InGaS₂ (P6₃mc, No. 186), nanosheet, 1 layer by rVV10 → computed bandgap energy 1.62 eV